First-principles data

LC-ωPBE-D3(BJ)/SMD//B3LYP-D4 predicts that the breaking of the Zr-O bond in a cluster model of ZrO₂, Zr(OH)₂F-OZr(OH)₃, on reaction with H₃PO₄ in the aqueous phase (3 additional explicit water molecules, 1 M etchant, pathway in which the metal first binds the incoming group) (remark: this method missed its lab check; includes the metal's uptake of water; the metal may hold too few waters; forms with a further bridge, which can be much lower, were left out) has a free energy of the pre-reaction complex with respect to the isolated reactants at 25 °C of -91.5 kJ/mol, a Gibbs free energy of the first transition state (Zr-O bond formation) relative to the separated reactants at 25 °C of -89.4 kJ/mol, a G(first intermediate) − G(separated reactants) at 25 °C (intermediate with the bond intact and a new non-water group on the metal) of -130.1 kJ/mol, a ΔG(separated reactants → TS2) at 25 °C (H transfer) of -114.1 kJ/mol, a ΔG of the second intermediate vs. separated reactants (bond intact, new ligand other than H2O on the metal, 25 °C) of -123.6 kJ/mol and a relative Gibbs energy of TS3 (Zr-O scission, 25 °C, separated reactants = 0) of -91.5 kJ/mol.
r2SCAN-D4/SMD//B3LYP-D4 gives aqueous OH⁻ scission of the corner Si-C bond of Si(OH)-CH₂ in the Si₄(CH₂)₆ cage cluster (other corners H-terminated), modelling SiC (1 M etchant, 3 more waters treated explicitly, associative channel) (remark: this method missed its lab check) a free energy of the pre-reaction complex with respect to the isolated reactants at 25 °C of -4.4 kJ/mol, a Gibbs free energy of the first transition state (Si-O bond formation) relative to the separated reactants at 25 °C of 86.8 kJ/mol, a Gibbs free energy change for forming the intermediate adduct from the separated reactants at 25 °C of 79.5 kJ/mol, a Gibbs energy at 25 °C of the second transition state, where the Si–C bond is cleaved and hydrogen is transferred, referenced to infinitely separated reactants of 125.6 kJ/mol and a ΔG of the product complex vs. separated reactants (25 °C) of -73.5 kJ/mol.
LC-ωPBE-D3(BJ)/SMD//B3LYP-D4 predicts that Zr–O bond cleavage in the zirconium silicate cluster model ZrF₃–OSi(OH)₃ by HF with H₃O⁺ in aqueous solution (with 3 extra waters treated explicitly, 1 mol L⁻¹ preassembled etchant, metal first coordinates the incoming group) (remark: this method missed its lab check; includes the metal's uptake of water; the metal may hold too few waters; forms with a further bridge, which can be much lower, were left out) has a free energy of the pre-reaction complex with respect to the isolated reactants at 25 °C of -45.7 kJ/mol, a Gibbs free energy of the first transition state (Zr-F bond formation) relative to the separated reactants at 25 °C of -10.0 kJ/mol, a G(first intermediate) − G(separated reactants) at 25 °C (intermediate with the bond intact and a new non-water group on the metal) of -10.8 kJ/mol, a ΔG of the second intermediate vs. separated reactants (bond intact, new ligand other than H2O on the metal, 25 °C) of -60.2 kJ/mol, a free energy of the H-transfer transition state TS3 relative to the isolated reactants at 25 °C of -57.1 kJ/mol and a G_rel of intermediate 3 (bond intact, new non-H2O ligand on metal, zero at separated reactants, 25 °C) of -58.6 kJ/mol.
r2SCAN-D4/SMD//B3LYP-D4 gives Ti-O bond breaking by OH⁻(aq) in TiO₂ modeled as a Ti(OH)₂F-OTi(OH)₃ cluster (3 additional explicit water molecules, 1 M etchant, hydrolysis) (remark: this method missed its lab check; includes the metal's uptake of water; the metal may hold too few waters; forms with a further bridge, which can be much lower, were left out) a free energy of the pre-reaction complex with respect to the isolated reactants at 25 °C of -50.5 kJ/mol and a Gibbs free energy of activation for Ti–O bond cleavage at 25 °C relative to the separated reactants of -19.8 kJ/mol.
ωB97M-V/C-PCM//B3LYP-D4 predicts that Ge(GeH₃)₂(OH)-GeH₃ as a germanium cluster model, Ge-Ge bond oxidized by H₂O₂(aq) with HF(aq) (+3 explicit H2O, [preassociated etchant] = 1 M, stepwise oxidation) (remark: this method missed its lab check) has a free energy of the pre-reaction complex with respect to the isolated reactants at 25 °C of 19.6 kJ/mol, a Gibbs free energy change for forming the intermediate adduct from the separated reactants at 25 °C of 37.3 kJ/mol, a relative Gibbs energy of TS2 at 25 °C (forming Ge-O, breaking Ge-Ge and O-O, transferring H, separated reactants = 0) of 148.8 kJ/mol and a ΔG of the product complex vs. separated reactants (25 °C) of -351.1 kJ/mol.
r2SCAN-D4/SMD//B3LYP-D4 gives the NH₃-assisted H₂O₂ oxidation of the Si-Si bond of the Si model cluster Si(SiH₃)₂F-SiH₃ in aqueous solution (+3 explicit H2O, [preassociated etchant] = 1 M, stepwise oxidation) (remark: this method missed its lab check) a free energy of the pre-reaction complex with respect to the isolated reactants at 25 °C of 24.5 kJ/mol, a Gibbs free energy change for forming the intermediate adduct from the separated reactants at 25 °C of 2.2 kJ/mol, a relative Gibbs energy of TS2 at 25 °C (forming Si-O, breaking Si-Si and O-O, transferring H, separated reactants = 0) of -2.0 kJ/mol and a ΔG of the product complex vs. separated reactants (25 °C) of -486.6 kJ/mol.
ωB97M-V/SMD//B3LYP-D4 gives Ge-Si bond breaking by H2O in the water-solvated GeH₂(SiH₃)-SiH₃ cluster model of SiGe (direct mechanism in pure water, no adduct, 4 extra explicit H2O) (remark: this method missed its lab check) a free energy of the pre-reaction complex with respect to the isolated reactants at 25 °C of 25.0 kJ/mol, a G(intermediate) − G(separated reactants) at 25 °C (bond broken, new group on the center) of 184.0 kJ/mol and a ΔG of the product complex vs. separated reactants (25 °C) of 30.8 kJ/mol.
PBE0-D3(BJ)/SMD//B3LYP-D4 gives Si-Ge bond breaking by HF₂⁻(aq) in SiGe modeled as a SiH₂(GeH₃)-GeH₃ cluster (no extra explicit waters, [etchant] = 1 mol/L, by an associative mechanism) (remark: this method missed its lab check; with so few waters the separated reactants lie too high, so the etchant seems too reactive) a free energy of the pre-reaction complex with respect to the isolated reactants at 25 °C of 26.3 kJ/mol, a Gibbs free energy of the first transition state (Si-F bond formation) relative to the separated reactants at 25 °C of 69.9 kJ/mol, a Gibbs free energy of the first intermediate (adduct) relative to the separated reactants at 25 °C of 57.5 kJ/mol, a Gibbs energy of the Si–Ge cleavage transition state (TS2) at 25 °C measured from the reactants at infinite separation of 71.3 kJ/mol, a ΔG(separated reactants → Int2) at 25 °C, with the bond cleaved and a new substituent on the central atom of 62.3 kJ/mol and a free energy of the H-transfer transition state TS3 relative to the isolated reactants at 25 °C of 67.0 kJ/mol.
PBE0-D3(BJ)/SMD//B3LYP-D4 gives the aqueous cleavage of the Si-O bond of SiF3-OSiH3 (a cluster model of SiO2) by water (1 further explicit water, in pure water, associative path) (remark: this method missed its lab check) a free energy of the pre-reaction complex with respect to the isolated reactants at 25 °C of 20.3 kJ/mol, a Gibbs free energy of the first intermediate (adduct) relative to the separated reactants at 25 °C of 16.5 kJ/mol, a Gibbs free energy of TS2 (2 H transfers) relative to the separated reactants at 25 °C of 52.2 kJ/mol, a Gibbs energy ΔG of the 2nd intermediate (addition complex) relative to the infinitely separated reactants at 25 °C of 29.8 kJ/mol, a relative Gibbs energy of TS3 (Si-O scission, 25 °C, separated reactants = 0) of 33.8 kJ/mol and a ΔG of the product complex vs. separated reactants (25 °C) of 19.1 kJ/mol.
PBE0-D3(BJ)/SMD//B3LYP-D4 gives the aqueous oxidation of the Ge-H bond of Ge(GeH3)(OH)2-H (a cluster model of germanium) by H2O2 (3 further explicit waters, etchant at 1 mol/L, multistep oxidation) (remark: this method missed its lab check) a free energy of the pre-reaction complex with respect to the isolated reactants at 25 °C of 13.3 kJ/mol, a Gibbs free energy change for forming the intermediate adduct from the separated reactants at 25 °C of 82.1 kJ/mol, a TS2 free energy at 25 °C referenced to infinitely separated reactants (H-O bond making, Ge-H and O-O bond breaking) of 132.6 kJ/mol and a ΔG of the product complex vs. separated reactants (25 °C) of -361.7 kJ/mol.
ωB97M-V/SMD//B3LYP-D4 gives the aqueous cleavage of the Si-O bond of Si(OH)2-O in the ring Si(OH)2O(SiH2O)2 (a cluster model of strained SiO2) by two HF (3 additional explicit water molecules, 1 M preassociated etchant, associative pathway) (remark: this method missed its lab check) a free energy of the pre-reaction complex with respect to the isolated reactants at 25 °C of 27.4 kJ/mol, a Gibbs free energy of the first transition state (Si-F bond formation) relative to the separated reactants at 25 °C of 52.4 kJ/mol, a Gibbs free energy change for forming the intermediate adduct from the separated reactants at 25 °C of 45.0 kJ/mol, a relative Gibbs energy of TS2 at 25 °C (Si-O cleavage and 3 H transfers, separated reactants set to zero) of 53.4 kJ/mol and a ΔG of the product complex vs. separated reactants (25 °C) of 1.2 kJ/mol.
r2SCAN-D4/SMD//B3LYP-D4 predicts that aqueous-phase Ti–O bond breaking by the HF₂⁻ anion in titanium silicate modeled by the Ti(OSiH₃)₂(OH)-OSiH₃ cluster (3 additional explicit water molecules, 1 M etchant, pathway in which the metal first binds the incoming group) (remark: this method missed its lab check; includes the metal's uptake of water; the metal may hold too few waters; forms with a further bridge, which can be much lower, were left out) has a free energy of the pre-reaction complex with respect to the isolated reactants at 25 °C of 2.6 kJ/mol, a free energy of TS1 (Ti–F formation with H transfer) relative to the isolated reactants at 25 °C of 13.2 kJ/mol, a G(first intermediate) − G(separated reactants) at 25 °C (intermediate with the bond intact and a new non-water group on the metal) of -29.9 kJ/mol, a relative free energy of TS2 at 25 °C (Ti-F bond formation, separated reactants taken as zero) of 1.4 kJ/mol, a ΔG of the second intermediate vs. separated reactants (bond intact, new ligand other than H2O on the metal, 25 °C) of -52.4 kJ/mol and a free energy of the H-transfer transition state TS3 relative to the isolated reactants at 25 °C of -20.9 kJ/mol.
LC-ωPBE-D3(BJ)/SMD//B3LYP-D4 predicts that the rupture of the Si–N linkage of Si(NHSiH₃)₂(NH₂)-NHSiH₃, a molecular model of silicon nitride, by HF together with H₃PO₄ in aqueous medium (3 additional explicit water molecules, 1 M preassociated etchant, associative pathway) (remark: this method missed its lab check) has a free energy of the pre-reaction complex with respect to the isolated reactants at 25 °C of -15.9 kJ/mol, a free energy of TS1 (Si–F formation with H transfer) relative to the isolated reactants at 25 °C of 20.5 kJ/mol, a Gibbs free energy of the first intermediate (adduct) relative to the separated reactants at 25 °C of -45.7 kJ/mol, a ΔG(separated reactants → TS2) at 25 °C (H transfer) of -44.0 kJ/mol, a Gibbs energy ΔG of the 2nd intermediate (addition complex) relative to the infinitely separated reactants at 25 °C of -49.4 kJ/mol and a relative Gibbs energy of TS3 (Si-N scission, 25 °C, separated reactants = 0) of -23.7 kJ/mol.
r2SCAN-D4/SMD//B3LYP-D4 gives Si-Br cleavage in Si(SiH₃)₃-Br by F⁻ (halogen-etched Si cluster model, aqueous) (1 M etchant, 6 more waters treated explicitly, associative channel) (remark: this method missed its lab check) a free energy of the pre-reaction complex with respect to the isolated reactants at 25 °C of 25.4 kJ/mol, a Gibbs free energy change for forming the intermediate adduct from the separated reactants at 25 °C of -22.9 kJ/mol and a ΔG of the product complex vs. separated reactants (25 °C) of -39.9 kJ/mol.
LC-ωPBE-D3(BJ)/SMD//B3LYP-D4 gives the breaking of the Ti-O bond in a cluster model of TiO₂, Ti(OH)₃-OTi(OH)₃, on reaction with H₃PO₄ in the aqueous phase (2 additional explicit water molecules, 1 M etchant, pathway in which the metal first binds the incoming group) (remark: this method missed its lab check; includes the metal's uptake of water; the metal may hold too few waters; forms with a further bridge, which can be much lower, were left out) a free energy of the pre-reaction complex with respect to the isolated reactants at 25 °C of -21.7 kJ/mol, a Gibbs free energy of the first transition state (Ti-O bond formation) relative to the separated reactants at 25 °C of -19.4 kJ/mol, a Gibbs free energy of the intermediate (bond intact, new non-water ligand on the metal) relative to the separated reactants at 25 °C of -42.3 kJ/mol, a Gibbs energy of the Ti–O cleavage transition state (TS2) at 25 °C measured from the reactants at infinite separation of 8.1 kJ/mol and a ΔG of the product complex vs. separated reactants (25 °C) of -13.4 kJ/mol.
ωB97M-V/SMD//B3LYP-D4 gives the reaction of water with SiF₃–CH₂Si(OH)₃ (model compound for SiC or SiCO) that cleaves the Si–C linkage in aqueous solution (associative pathway in pure water, 3 extra explicit H2O) (remark: this method missed its lab check) a free energy of the pre-reaction complex with respect to the isolated reactants at 25 °C of 8.1 kJ/mol, a Gibbs free energy change for forming the intermediate adduct from the separated reactants at 25 °C of 20.6 kJ/mol, a second transition-state free energy at 25 °C for silicon–carbon bond cleavage with 2 hydrogen transfers, referenced to infinitely separated reactants of 154.6 kJ/mol and a ΔG of the product complex vs. separated reactants (25 °C) of -69.1 kJ/mol.
ωB97M-V/SMD//B3LYP-D4 gives Ge-Si bond breaking by NH₂O⁻(aq) in SiGe modeled as a GeH(SiH₃)₂-SiH₃ cluster (extra explicit H2O: 3, etchant: 1 mol/L, pathway: direct, no adduct) (remark: this method missed its lab check) a free energy of the pre-reaction complex with respect to the isolated reactants at 25 °C of 27.4 kJ/mol, a G(intermediate) − G(separated reactants) at 25 °C (bond broken, new group on the center) of 111.5 kJ/mol, a free energy of the Ge–O bond-forming/H-transfer transition state TS2 at 25 °C relative to the reactants at infinite separation of 132.5 kJ/mol and a ΔG of the product complex vs. separated reactants (25 °C) of 34.6 kJ/mol.
LC-ωPBE-D3(BJ)/SMD//B3LYP-D4 predicts that the aqueous oxidation of the Si-H bond of Si-H at a corner of a ten-atom cage cut from silicon and capped with H, as on a (111) face (a cluster model of silicon) by H2O2 with NH3 (3 further explicit waters, etchant at 1 mol/L, its parts already together, multistep oxidation) (remark: this method missed its lab check) has a free energy of the pre-reaction complex with respect to the isolated reactants at 25 °C of 22.7 kJ/mol, a Gibbs free energy of the first transition state (Si-O bond formation) relative to the separated reactants at 25 °C of 67.2 kJ/mol, a Gibbs free energy change for forming the intermediate adduct from the separated reactants at 25 °C of 65.2 kJ/mol, a relative Gibbs energy of TS2 at 25 °C (forming H-O, breaking Si-H and O-O, transferring H, separated reactants = 0) of 142.9 kJ/mol and a ΔG of the product complex vs. separated reactants (25 °C) of -378.5 kJ/mol.
r2SCAN-D4/SMD//B3LYP-D4 gives the rupture of the Si–N linkage of Si(NH₂)₂(OH)-NH₂, a molecular model of silicon nitride, by HF together with HCl in aqueous medium (3 additional explicit water molecules, 1 M preassociated etchant, associative pathway) (remark: this method missed its lab check) a free energy of the pre-reaction complex with respect to the isolated reactants at 25 °C of -43.3 kJ/mol, a Gibbs free energy of the first transition state (Si-O bond formation) relative to the separated reactants at 25 °C of -27.6 kJ/mol, a Gibbs free energy of the first intermediate (adduct) relative to the separated reactants at 25 °C of -64.0 kJ/mol, a Gibbs free energy of TS2 (2 H transfers) relative to the separated reactants at 25 °C of -47.5 kJ/mol, a Gibbs energy ΔG of the 2nd intermediate (addition complex) relative to the infinitely separated reactants at 25 °C of -98.2 kJ/mol and a ΔG‡ of TS3 (step with 2 H transfers) with respect to the separated reactants at 25 °C of -89.6 kJ/mol.
r2SCAN-D4/SMD//B3LYP-D4 predicts that Si–O hydrolysis of Si(OH)₃–OGe(OH)₃ (cluster model of SiGe oxide) in aqueous solution with NH₃ assistance (1 M etchant, 3 more waters treated explicitly, associative channel) (remark: this method missed its lab check) has a free energy of the pre-reaction complex with respect to the isolated reactants at 25 °C of -14.5 kJ/mol, a free energy of TS1 (Si–O formation with H transfer) relative to the isolated reactants at 25 °C of 36.9 kJ/mol, a Gibbs free energy change for forming the intermediate adduct from the separated reactants at 25 °C of 21.2 kJ/mol, a Gibbs energy of the Si–O cleavage transition state (TS2) at 25 °C measured from the reactants at infinite separation of 43.1 kJ/mol and a ΔG of the product complex vs. separated reactants (25 °C) of -0.6 kJ/mol.
ωB97M-V/C-PCM//B3LYP-D4 gives the aqueous cleavage of the Si-As bond of SiF3-AsH2 (a cluster model of arsenic-doped silicon) by HF (1 M etchant, 3 more waters treated explicitly, associative channel) (remark: this method missed its lab check) a free energy of the pre-reaction complex with respect to the isolated reactants at 25 °C of 38.6 kJ/mol, a Gibbs free energy of the first intermediate (adduct) relative to the separated reactants at 25 °C of 20.5 kJ/mol, a relative free energy of TS2 at 25 °C (Si-O bond formation, separated reactants taken as zero) of 59.1 kJ/mol, a Gibbs energy ΔG of the 2nd intermediate (addition complex) relative to the infinitely separated reactants at 25 °C of 53.7 kJ/mol and a Gibbs free energy change from the isolated reactants to the third transition state (coupled Si-As cleavage and H transfer) at 25 °C of 52.7 kJ/mol.
r2SCAN-D4/SMD//B3LYP-D4 predicts that the rupture of the Si–N linkage of Si(NHSiH₃)₂(NH₂)-NH₂, a molecular model of silicon nitride, by HF together with H₃PO₄ in aqueous medium (3 additional explicit water molecules, 1 M preassociated etchant, associative pathway) (remark: this method missed its lab check) has a free energy of the pre-reaction complex with respect to the isolated reactants at 25 °C of -14.4 kJ/mol, a Gibbs free energy of the first transition state (Si-F bond formation) relative to the separated reactants at 25 °C of -2.0 kJ/mol, a Gibbs free energy change for forming the intermediate adduct from the separated reactants at 25 °C of -82.1 kJ/mol, a Gibbs energy of the Si–N cleavage transition state (TS2) at 25 °C measured from the reactants at infinite separation of -39.0 kJ/mol and a ΔG of the product complex vs. separated reactants (25 °C) of -93.3 kJ/mol.
PBE0-D3(BJ)/SMD//B3LYP-D4 predicts that the aqueous oxidation of the Si-Si bond of Si(OH)3-SiH2BH3⁻ (a cluster model of boron-doped silicon) by H2O2 (3 additional explicit water molecules, 1 M etchant, single-step oxidation) (remark: this method missed its lab check) has a free energy of the pre-reaction complex with respect to the isolated reactants at 25 °C of 13.2 kJ/mol, a ΔG‡ (separated-reactant reference), 2 Si-O bonds form while Si-Si and O-O break and 3 H transfer, 25 °C of 107.7 kJ/mol and a ΔG of the product complex vs. separated reactants (25 °C) of -514.5 kJ/mol.
ωB97M-V/C-PCM//B3LYP-D4 gives the oxidation of the Si–H bond of Si(OH)₃-H in aqueous H₂O₂/HCl solution (+3 explicit H2O, [preassociated etchant] = 1 M, stepwise oxidation) (remark: this method missed its lab check) a free energy of the pre-reaction complex with respect to the isolated reactants at 25 °C of 18.3 kJ/mol, a relative Gibbs free energy of TS1 (Si-O bond forming and 2 H transfers, 25 °C, separated reactants set to zero) of 61.4 kJ/mol, a Gibbs free energy change for forming the intermediate adduct from the separated reactants at 25 °C of 44.3 kJ/mol, a free-energy barrier height of TS2 vs. free reactants (H–O made, Si–H and O–O broken, 2 H transferred), 25 °C of 105.4 kJ/mol and a ΔG of the product complex vs. separated reactants (25 °C) of -442.5 kJ/mol.
ωB97M-V/SMD//B3LYP-D4 predicts that Si-Si scission by HF(aq) (Si model cluster: SiH₂(SiH₃)-SiH₃) (with 1 more explicit water and 1 M etchant, adduct-forming associative path) (remark: this method missed its lab check) has a free energy of the pre-reaction complex with respect to the isolated reactants at 25 °C of 23.0 kJ/mol, a free energy of TS1 (Si–F formation with H transfer) relative to the isolated reactants at 25 °C of 149.2 kJ/mol, a ΔG(separated reactants → TS2) at 25 °C (H transfer with Si–Si bond breaking) of 148.1 kJ/mol and a ΔG of the product complex vs. separated reactants (25 °C) of -57.1 kJ/mol.
ωB97M-V/C-PCM//B3LYP-D4 predicts that acid hydrolysis of the Ge–O bond in Ge(OH)₃-OSiH₃ (a cluster model of SiGe oxide) with aqueous H₃O⁺ (no extra explicit waters, [etchant] = 1 mol/L, by an associative mechanism) (remark: this method missed its lab check; with so few waters the separated reactants lie too high, so the etchant seems too reactive) has a free energy of the pre-reaction complex with respect to the isolated reactants at 25 °C of -6.3 kJ/mol, a free energy of TS1 (Ge–O formation with H transfer) relative to the isolated reactants at 25 °C of 35.2 kJ/mol, a Gibbs free energy change for forming the intermediate adduct from the separated reactants at 25 °C of -2.4 kJ/mol and a ΔG of the product complex vs. separated reactants (25 °C) of 10.8 kJ/mol.
r2SCAN-D4/SMD//B3LYP-D4 gives the breaking of the Ge-Si bond in a cluster model of SiGe, GeH₂(SiH₃)-SiH₃, on reaction with HF in the aqueous phase (extra explicit H2O: 2, etchant: 1 mol/L, pathway: direct, no adduct) (remark: this method missed its lab check) a free energy of the pre-reaction complex with respect to the isolated reactants at 25 °C of 31.1 kJ/mol, a Gibbs free energy of the transition state (Ge–F formation, Ge–Si cleavage, 3 H transfers) relative to the separated reactants at 25 °C of 181.9 kJ/mol and a ΔG of the product complex vs. separated reactants (25 °C) of 26.8 kJ/mol.
ωB97M-V/C-PCM//B3LYP-D4 gives the aqueous cleavage of the Zn-O bond of Zn(OH)(H2O)2-OSn(OH)3 (a cluster model of an oxide of In, Ga, Zn or Sn, such as IGZO or ITO) by H2O2 (keeping its O-O bond) (3 additional explicit water molecules, 1 M etchant, pathway in which the metal first binds the incoming group) (remark: this method missed its lab check; includes the metal's uptake of water; the metal may hold too few waters; forms with a further bridge, which can be much lower, were left out) a free energy of the pre-reaction complex with respect to the isolated reactants at 25 °C of -112.9 kJ/mol, a Gibbs free energy of the first transition state (Zn-O bond formation) relative to the separated reactants at 25 °C of -98.5 kJ/mol, a G(first intermediate) − G(separated reactants) at 25 °C (intermediate with the bond intact and a new non-water group on the metal) of -104.4 kJ/mol, a ΔG of the second intermediate vs. separated reactants (bond intact, new ligand other than H2O on the metal, 25 °C) of -101.6 kJ/mol, a relative Gibbs energy of TS3 (Zn-O scission, 25 °C, separated reactants = 0) of -73.3 kJ/mol and a ΔG of the product complex vs. separated reactants (25 °C) of -73.7 kJ/mol.
LC-ωPBE-D3(BJ)/SMD//B3LYP-D4 predicts that the aqueous cleavage of the Ge-O bond of GeF3-OSi(OH)3 (a cluster model of a silicate of Ge) by F⁻ (3 further explicit waters, etchant at 1 mol/L, associative path) (remark: this method missed its lab check) has a free energy of the pre-reaction complex with respect to the isolated reactants at 25 °C of 17.3 kJ/mol, a Gibbs free energy of the first intermediate (adduct) relative to the separated reactants at 25 °C of -68.1 kJ/mol, a relative free energy of TS2 at 25 °C (Ge-O bond formation, separated reactants taken as zero) of -47.7 kJ/mol, a Gibbs energy ΔG of the 2nd intermediate (addition complex) relative to the infinitely separated reactants at 25 °C of -80.0 kJ/mol, a ΔG‡ of TS3 (step with 2 H transfers) with respect to the separated reactants at 25 °C of -48.1 kJ/mol and a G_rel of the 3rd intermediate (adduct, T = 25 °C, zero at isolated reactants) of -60.4 kJ/mol.
ωB97M-V/C-PCM//B3LYP-D4 gives the aqueous cleavage of the Si-O bond of Si(OH)3-OGe(OH)3 (a cluster model of SiGe's oxide) by H3PO4 with H3O⁺ (3 further explicit waters, etchant at 1 mol/L, its parts already together, associative path) (remark: this method missed its lab check) a free energy of the pre-reaction complex with respect to the isolated reactants at 25 °C of 39.9 kJ/mol, a Gibbs free energy of the first intermediate (adduct) relative to the separated reactants at 25 °C of 46.0 kJ/mol, a ΔG(separated reactants → TS2) at 25 °C (H transfer) of 70.4 kJ/mol, a Gibbs energy ΔG of the 2nd intermediate (addition complex) relative to the infinitely separated reactants at 25 °C of 65.6 kJ/mol and a ΔG of the product complex vs. separated reactants (25 °C) of 36.3 kJ/mol.
r2SCAN-D4/SMD//B3LYP-D4 predicts that the aqueous cleavage of the Sn-O bond of Sn(CH3)(OH)2-OSn(OH)2CH3 (a cluster model of a tin-oxo resist) by H2O2 (keeping its O-O bond) (3 additional explicit water molecules, 1 M etchant, pathway in which the metal first binds the incoming group) (remark: this method missed its lab check; includes the metal's uptake of water; the metal may hold too few waters; forms with a further bridge, which can be much lower, were left out) has a free energy of the pre-reaction complex with respect to the isolated reactants at 25 °C of -26.6 kJ/mol, a Gibbs free energy of the first transition state (Sn-O bond formation) relative to the separated reactants at 25 °C of -14.0 kJ/mol, a G(first intermediate) − G(separated reactants) at 25 °C (intermediate with the bond intact and a new non-water group on the metal) of -27.2 kJ/mol, a ΔG(separated reactants → TS2) at 25 °C (H transfer) of -24.7 kJ/mol, a ΔG of the second intermediate vs. separated reactants (bond intact, new ligand other than H2O on the metal, 25 °C) of -28.9 kJ/mol and a relative Gibbs energy of TS3 (Sn-O scission, 25 °C, separated reactants = 0) of -11.4 kJ/mol.
ωB97M-V/SMD//B3LYP-D4 predicts that Si–O bond cleavage in the silicon oxynitride cluster model Si(NH₂)₃-OSiH₃ by H₃PO₄ together with H₃O⁺ in aqueous solution (3 additional explicit water molecules, 1 M preassociated etchant, associative pathway) (remark: this method missed its lab check) has a free energy of the pre-reaction complex with respect to the isolated reactants at 25 °C of -24.3 kJ/mol, a Gibbs free energy of the first transition state (Si-O bond formation) relative to the separated reactants at 25 °C of -4.6 kJ/mol, a Gibbs free energy of the first intermediate (adduct) relative to the separated reactants at 25 °C of -99.3 kJ/mol, a Gibbs free energy of TS2 (2 H transfers) relative to the separated reactants at 25 °C of -71.7 kJ/mol, a Gibbs energy ΔG of the 2nd intermediate (addition complex) relative to the infinitely separated reactants at 25 °C of -83.0 kJ/mol and a TS3 free energy relative to the reactants at infinite separation (Si-O bond-forming step with H transfer, T = 25 °C) of -71.7 kJ/mol.